Simulation summary

Bi2SSe2 (space group Pnnm, No. 58) by r²SCAN => computed band gap 0.82 eV
Cu4LiI5 (space group R-3m, No. 166) by r²SCAN => lowest optical phonon at the zone centre (negative if imaginary) -43.67 cm⁻¹
TeSe2 (space group C2/m), -4.5% biaxial strain in the (100) plane, other dimensions held by rev-vdW-DF2 => computed smallest direct gap 0.740 eV
Na2HfF6 (sodium hexafluorohafnate) (space group P-62m, No. 189) by PET-MAD-S 1.6 (machine-learned potential) => lowest optical phonon at the zone centre (negative if imaginary) 55.53 cm⁻¹
Ca3NbO4 (space group P2/c, No. 13), on the lattice of Ca3VO4 by PBEsol => density of states within about 0.4 eV of the Fermi level 0.195 states/eV per atom
VP2 (vanadium diphosphide) (space group C2/m, No. 12) by r²SCAN+SOC => density of states within about 0.2 eV of the Fermi level 0.132 states/eV per atom
Rh2In2Sn (space group P-3m1, No. 164), +3% biaxial strain in the (0001) plane, other dimensions held by r²SCAN (remark: without LO-TO splitting) => top optical phonon 182 cm⁻¹
ordered MgScMo0.5W0.5O4 (space group C2/m, No. 12) by PBEsol (remark: not the ground state) => largest spin moment on one atom 0.964 μB
LiC2O2 (space group C2/m, No. 12), +1% biaxial strain in the (010) plane by PBEsol (remark: without LO-TO splitting) => top optical phonon 1825 cm⁻¹
ordered Zr0.75Hf0.25Al2 (space group P3m1, No. 156) by PBEsol => energy of formation -0.53 eV per atom
Pd2CuAl (space group I4/mmm, No. 139) by r²SCAN+rVV10 => energy of formation -0.64 eV per atom
TiSn3S6Te2 (space group P3m1), -1.5% uniaxial strain along [11-20] by r²SCAN+D3(BJ) => density of states within about 0.4 eV of the Fermi level 0.257 states/eV per atom, energy relative to the unstrained cell 1.758 meV/atom, uniaxial stress, positive in tension -1.602 GPa